DFT results

crystal & symmetry & system & functional & remark & result \\
\hline
slab model of the monoclinic Hf$_{0.5}$Zr$_{0.5}$O$_2$ (011) surface (P21/c, free-standing, 8 cation layers) & - & Hf planes alternating with Zr planes, NH$_3$ coverage: 3 per 38 Å² cell on each face & r2SCAN+rVV10 & not checked against measurements & surface energy (mean of both faces, relative to the crystal and free NH3 at 0 K) 0.33 J/m²; E$_{form}$ from bulk monoclinic P21/c and free molecular NH$_3$ at 0 K 97.2 meV per cation; integral adsorption energy per NH$_3$, starting from the uncovered film (negative for exothermic uptake) -1.218 eV \\
gas-phase abstraction Ru(Me-amd)2(CO)2 + CH3 → Ru(CH3NC(CH2)NCH3)(Me-amd)(CO)2 + CH4 & - & Me-amd: N,N'-dimethylacetamidinate & transition-state theory with Eckart tunneling on PW6B95-D3(BJ)//ωB97X-D3(BJ) & not checked against measurements & base-10 logarithm of the limiting high-pressure rate constant k$_∞$ in cm³ molecule⁻¹ s⁻¹ at 100 °C -17.0; base-10 logarithm of the limiting high-pressure rate constant k$_∞$ in cm³ molecule⁻¹ s⁻¹ at 200 °C -16.3; base-10 logarithm of the limiting high-pressure rate constant k$_∞$ in cm³ molecule⁻¹ s⁻¹ at 300 °C -15.8; base-10 logarithm of the limiting high-pressure rate constant k$_∞$ in cm³ molecule⁻¹ s⁻¹ at 400 °C -15.4 \\
cubic ZnSe & - & Li$_{\mathrm{Zn}}$-Va$_{\mathrm{Se}}$, charge -1, C3v symmetry, local vibrational mode: the only one, 2-fold degenerate & r²SCAN & the structure may be metastable in r2SCAN & isotope shift Δω of the harmonic mode frequency for the ⁶Li defect relative to the ⁷Li defect 28.4 cm^-1 \\
α-cristobalite SiO2(101) with 4.9 single silanols per nm² & - & reaction O-GeI3* + H → O-GeI2* + HI (ligand's removal by a hydrogen atom; following O-H* + GeI4 → O-GeI3* + HI; the grafted Ge is bonded to one O of the surface), 1.63 nm² cell & r2SCAN+rVV10 & not checked against measurements & reaction energy from separated reactants to separated products -0.66 eV; net energy change for adsorption plus surface reaction, starting from separated reactants and excluding product desorption -1.03 eV; desorption energy of the gaseous byproduct 0.36 eV \\
cubic HfN & #225 & freestanding 1.69-nm-thick (111)-oriented thin film, 13 atomic planes thick, hafnium outermost on each side & r²SCAN & this method missed its lab check on elements' work functions; magnetic here, unlike the bulk, perhaps spuriously & electron work function 4.52 eV \\
non-crystalline In-Ga oxide of metal composition In:Ga = 3:1 & - & In atom (neighbours O at 2.06, 2.10, 2.18 and 2.29 Å; H at 1.74 Å; nearest metal In at 3.20 Å; 1.74 Å from the defect) at an O vacancy holding one H (charge -1; as H on metal; the missing O was bonded to 4 In; nearest metals In at 1.7 Å, In at 2.3 Å, In at 2.4 Å, In at 2.7 Å and In at 3.2 Å) & r²SCAN & not checked against measurements; a learned potential made the glass; it may ionize in a larger cell; metals trap two of the electrons, and in HSE06 such forms are almost never as stable as charge +1; without the cell's charged background, about 0.2 eV higher per unit of positive charge; with the core hole its sign may differ & initial-state In 1s core-level binding energy shift relative to the In average in the defect-free film -0.29 eV; initial-state chemical shift of the In 1s XPS binding energy from the same atom's defect-free value -0.69 eV \\
tetragonal TiTaN$_2$ & #141 & hydrogen hopping between interstitial positions, without tunneling correction, fastest direction, parallel to the (001) plane & r2SCAN + harmonic transition-state theory & not checked against measurements; the real crystal is probably full of vacancies, unlike this ideal one; most of the impurity would be trapped at vacancies, so a measured diffusivity would be lower & log10 of the diffusion coefficient in m²/s at 100 °C -16.3; log10 of the diffusion coefficient in m²/s at 400 °C -12.0; log10 of the diffusion coefficient in m²/s at 800 °C -9.9; activation energy for diffusion from the Arrhenius slope at 400 °C 0.72 eV; log₁₀[D₀/(m² s⁻¹)] at 400 °C -6.6 \\
HI on Mo(321) with 5.4 preadsorbed I atoms per nm² & - & simulation cell of 1.11 nm² in the surface plane & optB88-vdW//rev-vdW-DF2 & the same calculation in rev-vdW-DF2 missed its lab check on clean surfaces & adsorption energy E$_{ads}$ (negative = bound) -0.32 eV \\
amorphous Al$_2$O$_3$ layer contacted on both sides by W(110) & - & W atom (bonded to 2 O at 2.08 to 2.33 Å and 6 W at 2.68 to 3.22 Å; in the electrode's outer plane) in a stack & PBEsol ΔSCF on r2SCAN geometries & atoms' shifts narrowly missed their lab check; one small model of the interface; the stack has a lower, rebuilt form & W 4f7/2 XPS peak position in binding energy (E$_F$ = 0, calibrated to one measured peak) 31.50 eV; W 4f BE shift vs. the electrode-interior average 0.35 eV; initial-state (IS) term of the W 4f core-level shift (CLS) with the mean line inside the electrode set to zero 0.52 eV; total minus initial-state W 4f core-level shift, both referenced to the mean line inside the electrode -0.17 eV \\
amorphous multicomponent oxide with In, Ga and Zn cations in a mole ratio of 2:1:1 & - & O atom (bonded to 3 In and 1 Zn; 3.08 Å from the defect) at interstitial H (charge -1; as H on metal; nearest metals In at 1.8 Å, In at 2.7 Å, Zn at 2.8 Å, Zn at 2.9 Å and Zn at 3.5 Å) & r²SCAN & not checked against measurements; a learned potential made the glass; usually not the lowest form at this charge; without the cell's charged background, about 0.2 eV higher per unit of positive charge; with the core hole its sign may differ & initial-state O 1s core-level binding energy shift relative to the O average in the defect-free film 0.38 eV; initial-state chemical shift of the O 1s XPS binding energy from the same atom's defect-free value 0.10 eV \\
adsorbed Al(Me-amd)(CH$_3$)$_2$ on the aluminum-terminated (100) face of NiAl & - & Me-amd: N,N'-dimethylacetamidinate & RPBE//rev-vdW-DF2 & the same calculation in rev-vdW-DF2 missed its lab check; some starts fell apart, so it may be short-lived & adsorption energy E$_{ads}$ (negative = bound) -1.04 eV; ΔE$_{form}$ (ref. Al(s), CH$_4$(g), NH$_3$(g), H$_2$(g)) 4.60 eV \\
CH$_3$NHCH(ads) → CH$_3$NHC(ads) + H(ads) on CoSi$_2$(110) with mixed Co/Si termination & - & - & rev-vdW-DF2 & - & TS C···H distance (bond cleavage) 1.57 Å; imaginary frequency of the transition state (magnitude, rigid slab) 665 cm^-1; net Bader charge of the adsorbate at the transition state -0.55 e; E$_{ZPE}$(TS) − E$_{ZPE}$(IS) -0.16 eV \\
the reaction Si2H6* → 2 SiH3* on Rh(211) precovered with 1.7 hfac per nm² & - & 1.78 nm² cell, hfac: hexafluoroacetylacetonate & harmonic transition-state theory on r2SCAN+rVV10//rev-vdW-DF2 & the same calculation in rev-vdW-DF2 missed its lab check on clean surfaces' barriers; an adsorbed state may be short-lived; the layer has a lower arrangement that the search missed; the layer rearranges into a higher form than its reference, and a lower one may exist; the search may have missed a lower arrangement of the layer; the path may rise further; only an estimate, as no saddle converged; the slab's lower magnetic state isn't used & log10 of the reverse rate constant in s⁻¹ at 300 °C, per site at unit coverages -33.7 \\
non-crystalline Ga-Zn oxide of metal composition Ga:Zn = 1:1 & - & O atom (bonded to 2 Ga and 1 Zn; 2.67 Å from the defect) (the lower in coupling of 2 such) at an O vacancy (charge 0; the missing O was bonded to 3 Ga; nearest metals Ga at 1.6 Å, Ga at 1.7 Å, Ga at 2.4 Å, Zn at 3.0 Å and Zn at 3.4 Å) & LAK on r2SCAN geometries & such values missed their lab check; a learned potential made the glass & ¹⁷O quadrupole coupling C_Q (eQV_zz/h) 5.61 MHz \\
rhombohedral BaTiO$_3$ & - & Sr$_{\mathrm{Ti}}$ defect & DD-RSH-CAM & - & strontium displacement from the lattice site in the 0 charge state 0.25 Å \\
one palladium atom adsorbed on a 1T-phase HfS$_2$ monolayer & - & - & GGA-PBEsol & the same calculation in r2SCAN+rVV10 missed its lab check on barriers & lowest hopping diffusion barrier 0.830 eV \\
self-trapped holes (a peroxide at charge +2) in amorphous Ga-Zn oxide (Ga:Zn = 1:5) & - & on atoms within a few Å of an O site at the top of the valence band, originally bonded to Zn at 1.90 Å, Zn at 1.98 Å, Zn at 1.98 Å, Zn at 2.01 Å, Fermi level at the conduction band minimum, against the perfect film & HSE & a learned potential made the glass; not checked against measurements, and a related check on crystals missed; a single hole may be bound too weakly; one site in one model; includes a lasting rearrangement of the glass & charged-state formation energy (q = +1) 2.23 eV \\
O vacancy with added H near the Al$_2$O$_3$/In-terminated InP(001) interface & - & 0.1 Å into the amorphous Al2O3 from interface 1, the upper cation-terminated (001) face of InP against Al2O3 & HISS & one site in one model; includes a wider rearrangement of the stack; the passivant doesn't stay bonded at the defect; a nearby site is lower; a lower state of another sort isn't counted; not checked against measurements & passivation reaction energy relative to H$_2$ molecules, with the Fermi level at InP midgap (negative if exothermic) -1.37 eV \\
gas-phase proton-transfer reaction MoCl$_2$F$_2$ + HF → MoClF$_3$ + HCl & - & - & transition-state theory with Eckart tunneling on PW6B95-D3(BJ)//ωB97X-D3(BJ) & the same calculation in ωB97M-V missed its lab check on rates & base-10 logarithm of the limiting high-pressure rate constant k$_∞$ in cm³ molecule⁻¹ s⁻¹ at 100 °C -20.0; base-10 logarithm of the limiting high-pressure rate constant k$_∞$ in cm³ molecule⁻¹ s⁻¹ at 200 °C -18.5; base-10 logarithm of the limiting high-pressure rate constant k$_∞$ in cm³ molecule⁻¹ s⁻¹ at 300 °C -17.6; base-10 logarithm of the limiting high-pressure rate constant k$_∞$ in cm³ molecule⁻¹ s⁻¹ at 400 °C -16.8 \\
cubic ScAl & #221 & Ti$_{\mathrm{Al}}$ defect & optB86b-vdW on r2SCAN geometries & not checked against measurements & dissolution energy of Ti with elemental bulk Ti and Al as reference states 0.58 eV \\
ligand exchange [Nb(SO$_4$)(OH)$_3$(H$_2$O)$_2$] + HSO$_4$⁻ + H⁺ → [NbO(HSO$_4$)(SO$_4$)(H$_2$O)$_3$] + H$_2$O in water & - & ligand, in any protonation state: sulfate & PBE0-D3(BJ)/SMD//B3LYP-D4 with no outer waters and a literature proton hydration energy & not checked against measurements, and ωB97M-V/SMD's mean absolute error on binding constants is 9.3 log units & log K value for the reaction at 25 °C -2.7 \\
a-InGaZnO$_4$ at a low density of 4.75 g/cm³ & - & metal atom (of those within 4 Å) whose 1s level changes most at interstitial H (charge +1) & HSE06 ΔSCF on r2SCAN geometries & not checked against measurements; a learned potential made the glass; without the cell's charged background, about 0.2 eV higher per unit of positive charge; some sites aren't minima in HSE06; some sites include a lasting rearrangement of the glass & avg. ΔBE(Zn 2p) (12 Zn sites, vs. mean Zn BE of the defect-free film) 0.40 eV; minimum Zn 2p core-level shift (CLS) across 12 Zn sites, referenced to the mean Zn binding energy in the defect-free film -0.21 eV; Zn 2p BE shift vs. the defect-free film's Zn mean (highest of 12 sites occupied by Zn) 0.98 eV; mean Zn 2p core-level binding-energy shift over the 5 sites bonded to 3 O (relative to the Zn mean in the defect-free film) 0.65 eV \\
bare tetragonal SrTiO3(001), TiO2-ended & - & ordered monolayer of the phosphonic acid C4H11O3P (R-PO(OH)2 → RPO3H* + H*, R = butyl, H* on a surface anion), 2.2 molecules per nm², 2 per cell & BEEF-vdW on rev-vdW-DF2 geometries & not checked against measurements & ΔE$_{rxn}$ per molecule (vs uncoated surface + gas, negative if favourable) -2.94 eV \\
P solute at the Σ5 (310)[001] STGB in bcc W & - & with 1.26 solute atoms per square nanometre & GGA-PBEsol & the same calculation in r2SCAN missed its lab check & E$_{seg}$ at the most stable site (reference: most stable site in bulk W, negative = bound) -2.54 eV \\